Simulation summary

SnInAg₆ (P4/mmm); AM05; density of states within about 0.4 eV of the Fermi level 0.308 states/eV per atom
GeSi₁₃ (P1); GGA-PBEsol; lattice constant a 3.859 Å; lattice constant b 6.673 Å; lattice constant c 11.55 Å
alpha-HfNBr, two-dimensional (2D) nanosheet, 2 layers thick; HSE06@PBE; electron affinity 3.46 eV
Cs₂PO₃F (Pnma); r²SCAN (remark: doubtful); hole mass (harmonic mean over directions) 6.779 m_e
Ni3Al4 (C2/m), (001) surface, 12.4 Å film; GGA-PBEsol; mean distance to the nearest neighbour 2.413 Å; distance between the film's outermost nuclei 10.97 Å; shortest distance between two atoms 2.315 Å
Zn₄MgS₄Se(112̄0) surface (R3m), 3.9 Å thick layer; r²SCAN; computed band gap 3.17 eV
SnO (Pmn21), sheet, 3 layers; PBE+D3(BJ); ionization potential 4.96 eV [lab value: SnO (P4/nmm): ionisation energy 4.65 eV (film, p-type, measured in air, photoelectron spectroscopy in air)]
B2SbAs (R3m); DFT-LDA; computed widest gap near the Fermi level 0.645 eV; computed gap between filled and empty levels 0.645 eV
Cu₂NiCo (Pmm2); SevenNet-l3i5 (machine-learned potential); volume 11.4 Å³/atom
Ga₂ZrHf₃ (Fmm2); r²SCAN; density of states within about 0.4 eV of the Fermi level 0.860 states/eV per atom; energy of mixing from Zr2Ga and Hf2Ga in the I4/mcm structure 3.102 meV/atom
hexagonal GaS; optB88-vdW; computed band gap 1.57 eV [lab value: band gap 2.5 eV]
PbI₂(001) surface (P4₂/mnm), 4.7 Å thick layer; GGA-PBE; electron affinity 3.58 eV
ZrO2 (Ccce), Y substituting for Zr, under +2% of biaxial strain in the (110) plane, 1 in 8; HSE; computed widest gap near the Fermi level 5.462 eV; computed gap between filled and empty levels 0.000 eV; net spin moment of the cell 1 μB; largest spin moment on one atom 0.080 μB [lab value: undoped ZrO2 (phase not stated): band gap 5.8 eV (indirect)]
BiSb₃SeTe₅(010) surface (Cm), 4.3 Å thick layer; revPBE; computed smallest direct gap 1.503 eV
TaBiN₂S (P6̄m2); PET-MAD-S 1.6 (machine-learned potential); formation energy -0.48 eV/atom
RuSeTe (Pmn21); RPBE; hole mass (harmonic mean over directions) 0.627 m_e
rocksalt CsBr (Fm3̄m), neutral O interstitial (Oᵢ), 32-atom supercell; PBE0; computed widest gap near the Fermi level 5.229 eV; computed gap between filled and empty levels 5.229 eV [lab value: undoped CsBr (CsCl type, Pm-3m): band gap 7.3 eV (mostly low-temperature values)]
rocksalt ScN(001) surface (Fm3̄m), 6.8 Å thick layer; GGA-PBE; ionization potential 3.51 eV
MnIr(110) surface (P4/mmm), 9.2 Å thick layer; GGA-PBEsol (remark: doubtful); density of states within about 0.2 eV of the Fermi level 0.997 states/eV per atom; spin polarisation near the Fermi level 3.08 %; largest spin moment on one atom 3.447 μB
Mn2Fe3Co3 (R-3m); MEAM (force field); shear modulus (Hill average) 67.00 GPa; Young's modulus (Hill average) 180.4 GPa; elastic constant C11 331.9 GPa; elastic constant C12 142.5 GPa; elastic constant C13 104.6 GPa; elastic constant C33 391.3 GPa
PtCo, slab cut parallel to the (110) plane, film thickness ~11 Å; GGA-PBE; density of states within about 0.2 eV of the Fermi level 1.256 states/eV per atom; largest spin moment on one atom 2.017 μB
Al₃Ga₂(010) surface (Immm), 10.3 Å thick layer; GGA-PBEsol; surface energy 0.84 J/m2
LiLaSb2 (P4/nmm); SevenNet-0 (machine-learned potential); shear modulus (Hill average) 21.60 GPa; Young's modulus (Hill average) 56.59 GPa; elastic constant C11 93.81 GPa; elastic constant C12 51.08 GPa; elastic constant C13 33.18 GPa; elastic constant C33 53.18 GPa
Cd₆Se₅Te (R3); HSE; computed widest gap near the Fermi level 1.622 eV; computed gap between filled and empty levels 1.622 eV
CuNb(101̄0) surface (P6₃/mmc), 6.9 Å thick layer; GGA-PBE; work function 4.50 eV
NbMoSe4 (Pmmn), sheet, 4 layers; vdW-DF2; density of states within about 0.2 eV of the Fermi level 0.626 states/eV per atom
Li₄ClF₃ (Pm3̄m); r²SCAN+D3(BJ)-ATM (remark: doubtful: the cell and its end members may not have kept one structure); energy of mixing from LiF and LiCl in the Fm-3m structure 184.7 meV/atom
P₂S₃ (C2/m); PBE+D3(BJ); bulk modulus 28 GPa
Sb4Se3Te3 (P-1), Br substituting for Se (3-fold site), 1 in 9; GGA-PBE; computed gap between filled and empty levels 0.000 eV
MoWSe₃Te (Pmc2₁), two-dimensional (2D) nanosheet, 2 layers thick; optB88-vdW (remark: doubtful); electron affinity 4.48 eV
Pt₂PdCs₂Se₄(110) surface (Fmmm), 8.6 Å thick layer; rev-vdW-DF2 (remark: doubtful: it includes the strain energy of another functional's geometry); surface energy 0.85 J/m2
Pd₂GeSi(100) surface (Pmn2₁), 3.5 Å thick layer; GGA-PBEsol; mean distance to the nearest neighbour 2.330 Å; distance between the film's outermost nuclei 2.326 Å; shortest distance between two atoms 2.269 Å